Task: estimate the HSE06 result for LaYCuPO2 in P63mc.
Answer: computed bandgap 1.1 eV

Q: What does r²SCAN give for FeMnAs in P6̄2m, No. 189?
A: The largest atom-resolved magnetic moment is 3.74 μ_B, the saturation magnetisation μ_0M_s is 0.00 T, the absolute spin polarisation at the Fermi level is 0.00 % and the energy change from FM to the most stable non-FM ordering is -5 meV per magnetic atom.
In experiments on FeMnAs (Cu2Sb type, P4/nmm), the ordered moment is 3.6 μB (for Mn, M(II) site, mainly Mn).

Task: estimate the HSE06 result for ThTe2 in Pnma.
Answer: computed bandgap 0.5 eV

Q: What does r²SCAN give for In₃Pd₄Ti in Pmmn, No. 59?
A: The bulk modulus K is 140 GPa.

Task: estimate the HSE06 result for Er2MnN3 in Immm (remark: 4f levels left out).
Answer: computed Eg (direct) 1.26 eV and bandgap calculated with spin–orbit coupling (SOC) 1.04 eV

Q: What does the study of doping limits (r²SCAN, against HSE06's band edges) give for Zn₄PS₂Br in I4̄, No. 82?
A: The p-type Fermi-level pinning energy above the valence-band maximum is 1.18 eV, the EC − EF at the n-type doping limit is 1.19 eV and the lower of the n-type and p-type doping limits is 1.18 eV.

Q: What does r²SCAN+rVV10 give for a (001) slab of Hf₃ScCsN₅ in C2/m, No. 12?
A: The surface energy per unit area is 0.1 J/m².

Q: What does r²SCAN+U give for double perovskite FeCoLa₂O₆ in R3̄, No. 148?
A: The enthalpy of formation is -2.7 eV per atom.

Q: What does r²SCAN+U give for TiMn₅Ca₄Sr₂O₁₈ in P3̄, No. 147?
A: The bulk modulus K is 192 GPa.

Q: What does r²SCAN, without spin-orbit coupling, at 300 K give for ZrBe₄N₄ in P4/nbm, No. 125?
A: The conduction-band density of states effective mass is 5.14 mₑ and the hole density-of-states effective mass is 2.11 mₑ.

Q: What does r²SCAN give for ordered In₁.₀₆₂₅Al₀.₉₃₇₅O₃ in P1̄, No. 2?
A: The volume per atom is 10 A^3/atom.

Task: estimate the r²SCAN+rVV10 result for a (101̄3) slab of AgCs₂ in P3̄m1, No. 164 (remark: perhaps lowered by a distortion).
Answer: surface energy per unit area 0.1 J/m²